Simulation summary

Formula & System & Method & Remark & Result \\
\hline
β-Si3N4(0001) with 6.0 OH and 6.0 NH per nm², carrying the product of Mo(cht)(CO)3 → Mo(cht)(CO)2* + CO & reaction Mo(cht)(CO)2* + H2 → Mo(cht)(CO)2(H2) (which leaves the surface), 1.50 nm² surface unit cell & r²SCAN+rVV10 & the precursor's own reaction is doubtful; the slab has a lower form & d$_{TS}$(Mo–H) of the bond formed in the reaction 2.33 Å; d$_{TS}$(Mo–O) of the bond cleaved in the reaction 2.71 Å; lower bound on the imaginary frequency along the reaction coordinate at the transition state 110 1/cm; zero-point correction to the activation energy measured from the separated reactants 0.09 eV \\
amorphous HfO$_2$ at an OH density of 6.7 per nm² with adsorbed Mo(cht)(CO)$_2$*, formed by loss of CO from Mo(cht)(CO)$_3$ & reaction Mo(cht)(CO)2* + H2 → Mo(cht)(CO)(H2)* + CO (with further changes of bonds), 1.19 nm² surface unit cell & r²SCAN+rVV10 & one patch of a glass that a learned potential made; the precursor's own reaction is doubtful; the reference surface relaxed to a lower form; the surface rearranged as it relaxed & d$_{TS}$(Mo–H) of the bond formed in the reaction 1.77 Å; d$_{TS}$(Mo–C) of the bond cleaved in the reaction 3.31 Å; lower bound on the imaginary frequency along the reaction coordinate at the transition state 31 1/cm \\